| Crystal | Symmetry | Case | Functional | Remark | E_f [eV atom⁻¹] |
|---|---|---|---|---|---|
| H5P3O10 | No. 2 | - | DFT (LDA) | - | -1.9 |
| Au4Mn | No. 87 | - | PET-OMat-S (machine-learned potential) | - | -0.1 |
| K4IrO4 | I4/m | - | r2SCAN+D3(BJ)-ATM | doubtful: it includes the strain energy of another functional's geometry | -1.4 |
| Ag2Mo3 | No. 12 | - | DFT (LDA) | doubtful: it includes the strain energy of another functional's geometry | 0.4 |
| TiHf3Se8 | No. 12 | atomically thin sheet, 1-layer | SevenNet-0 (machine-learned potential) | doubtful: it includes the strain energy of another functional's geometry | -1.3 |
| Au2In2SnSb | Amm2 | - | DFT (LDA) | doubtful: it includes the strain energy of another functional's geometry | -0.2 |
| LuSc2TaO7 | C2221 | - | WC | doubtful: it includes the strain energy of another functional's geometry | -3.6 |
| Sc2In2AlN5 | R3m | - | BLYP | - | -1.0 |
| InAlPSb | R3m | - | r2SCAN+D3(BJ) | doubtful: it includes the strain energy of another functional's geometry | -0.3 |
| Ga2Sc3N5 | No. 12 | - | DFT-PBE | - | -1.1 |
| HgCd2Cl6 | No. 12 | atomically thin sheet, 1-layer | PET-OMat-S+D3(BJ) (machine-learned potential) | - | -1.1 |
| In2Cu | No. 12 | - | optB86b-vdW | doubtful: it includes the strain energy of another functional's geometry | 0.1 |